Computed values

Li1 Se2 Sm1 in R-3m, no. 166 by DD-r²SCANH (remark: 4f levels left out) -> excess of the least direct gap over the band gap by DD-r2SCANH 1.11 eV